| formula | system | theory | remark | binding energy Eb of the carbon 1s level with respect to the vacuum level of the surface without adsorbates (calibrated to one measured line) [eV] |
|---|---|---|---|---|
| amorphous SiO2 with 4.1 OH groups/nm² | C atom (in a molecule with no bond to the surface; bonded to 2 H, N and C) of intact adsorbed BuNH2, coverage 0.69 × 10¹⁴ cm⁻² | HSE06 ΔSCF on r2SCAN+rVV10 geometries | its lab check passed, but had no case like this; one small patch, and a learned potential made the glass; the surface is metastable, as it has a lower form | 291.40 |